Within rev-vdW-DF2, bond cleavage in HCOOH* to yield CHOH* and O* on Ru(10-15) with an acetylacetonate adlayer of 1.8 ligands nm⁻² (1.69 nm² cell, acac: acetylacetonate) (remark: this method missed its lab check on clean surfaces' barriers; the barrier may be far too high, as the path may not begin at the reactant's lowest pose; the barrier may be too low, as DFT didn't follow the whole path; the clean surface was searched harder than the layer; the clean surface's value is doubtful; the clean surface's cell may differ in width) is found to have an energy of the transition state less that on the clean surface, both relative to the gas of -0.19 eV.